Calculated properties

compound  system  functional  remark  Gibbs energy barrier at 25 °C (largest rise from the reactants or any minimum reached first) [kJ/mol]
Si–N bond-breaking reaction of Si(NH2)2(OH)-NHSiH3 (a cluster representing silicon nitride) with HF and H3PO4 in water  reactants plus 3 explicit H2O, preformed etchant complex conc. 1 M, associative mechanism, alt. to lowest path found  PBE0-D3(BJ)/SMD//B3LYP-D4  this method missed its lab check; ωB97M-V's Si-N barriers are far below those from measured etch rates  67.2